binary-encounter-Bethe (BEB) theory on G0W0 levels//ωB97X-D3(BJ) predicts that gaseous WF2 (name: tungsten difluoride) (remark: not checked against measurements; a ground state's spin is unsure) has a Maxwell-averaged electron ionisation rate coefficient ⟨σv⟩ at Te = 2 eV of 4.8e-16 m³/s, a Maxwell-averaged electron ionisation rate coefficient ⟨σv⟩ at Te = 3 eV of 2.8e-15 m³/s, a Maxwell-averaged electron ionisation rate coefficient ⟨σv⟩ at Te = 5 eV of 1.4e-14 m³/s and a Maxwell-averaged electron ionisation rate coefficient ⟨σv⟩ at Te = 10 eV of 6e-14 m³/s.
binary-encounter-Bethe (BEB) theory on G0W0 levels//ωB97X-D3(BJ) predicts that gaseous SOI2 (name: diiodooxosulfur) (remark: not checked against measurements) has a Maxwell-averaged electron ionisation rate coefficient ⟨σv⟩ at Te = 2 eV of 6.7e-16 m³/s, a Maxwell-averaged electron ionisation rate coefficient ⟨σv⟩ at Te = 3 eV of 4.9e-15 m³/s, a Maxwell-averaged electron ionisation rate coefficient ⟨σv⟩ at Te = 5 eV of 2.8e-14 m³/s and a Maxwell-averaged electron ionisation rate coefficient ⟨σv⟩ at Te = 10 eV of 1.3e-13 m³/s.
binary-encounter-Bethe (BEB) theory on G0W0 levels//ωB97X-D3(BJ) gives gaseous SnOCl (name: chlorooxotin) (remark: not checked against measurements) a Maxwell-averaged electron ionisation rate coefficient ⟨σv⟩ at Te = 2 eV of 2.2e-16 m³/s, a Maxwell-averaged electron ionisation rate coefficient ⟨σv⟩ at Te = 3 eV of 2e-15 m³/s, a Maxwell-averaged electron ionisation rate coefficient ⟨σv⟩ at Te = 5 eV of 1.3e-14 m³/s and a Maxwell-averaged electron ionisation rate coefficient ⟨σv⟩ at Te = 10 eV of 6.6e-14 m³/s.
binary-encounter-Bethe (BEB) theory on G0W0 levels//ωB97X-D3(BJ) gives gaseous MoCl4I (name: tetrachloroiodomolybdenum) (remark: not checked against measurements) a Maxwell-averaged electron ionisation rate coefficient ⟨σv⟩ at Te = 2 eV of 6.9e-16 m³/s, a Maxwell-averaged electron ionisation rate coefficient ⟨σv⟩ at Te = 3 eV of 5.8e-15 m³/s, a Maxwell-averaged electron ionisation rate coefficient ⟨σv⟩ at Te = 5 eV of 3.8e-14 m³/s and a Maxwell-averaged electron ionisation rate coefficient ⟨σv⟩ at Te = 10 eV of 1.9e-13 m³/s.
binary-encounter-Bethe (BEB) theory on G0W0 levels//ωB97X-D3(BJ) predicts that gaseous Sn(OH)(acac) (name: (acetylacetonato)(hydroxo)tin) (remark: not checked against measurements) has a Maxwell-averaged electron ionisation rate coefficient ⟨σv⟩ at Te = 2 eV of 5.8e-16 m³/s, a Maxwell-averaged electron ionisation rate coefficient ⟨σv⟩ at Te = 3 eV of 4.5e-15 m³/s, a Maxwell-averaged electron ionisation rate coefficient ⟨σv⟩ at Te = 5 eV of 2.8e-14 m³/s and a Maxwell-averaged electron ionisation rate coefficient ⟨σv⟩ at Te = 10 eV of 1.4e-13 m³/s.
binary-encounter-Bethe (BEB) theory on G0W0 levels//ωB97X-D3(BJ) predicts that gaseous LaH(iPr)2 (name: hydridodiisopropyllanthanum) (remark: not checked against measurements) has a Maxwell-averaged electron ionisation rate coefficient ⟨σv⟩ at Te = 2 eV of 2.2e-15 m³/s, a Maxwell-averaged electron ionisation rate coefficient ⟨σv⟩ at Te = 3 eV of 1.1e-14 m³/s, a Maxwell-averaged electron ionisation rate coefficient ⟨σv⟩ at Te = 5 eV of 5.3e-14 m³/s and a Maxwell-averaged electron ionisation rate coefficient ⟨σv⟩ at Te = 10 eV of 2.2e-13 m³/s.
binary-encounter-Bethe (BEB) theory on G0W0 levels//ωB97X-D3(BJ) gives gaseous SiMe2Br (name: bromodimethylsilicon) (remark: not checked against measurements) a Maxwell-averaged electron ionisation rate coefficient ⟨σv⟩ at Te = 2 eV of 5.7e-16 m³/s, a Maxwell-averaged electron ionisation rate coefficient ⟨σv⟩ at Te = 3 eV of 4e-15 m³/s, a Maxwell-averaged electron ionisation rate coefficient ⟨σv⟩ at Te = 5 eV of 2.4e-14 m³/s and a Maxwell-averaged electron ionisation rate coefficient ⟨σv⟩ at Te = 10 eV of 1.1e-13 m³/s.
binary-encounter-Bethe (BEB) theory on Hartree-Fock orbitals with an ωB97M-V threshold gives gaseous Ni(CO)3 (name: tricarbonylnickel) (remark: not checked against measurements; its ionization threshold is unsure) a Maxwell-averaged electron ionisation rate coefficient ⟨σv⟩ at Te = 2 eV of 1.9e-16 m³/s, a Maxwell-averaged electron ionisation rate coefficient ⟨σv⟩ at Te = 3 eV of 1.3e-15 m³/s and a Maxwell-averaged electron ionisation rate coefficient ⟨σv⟩ at Te = 5 eV of 8.9e-15 m³/s.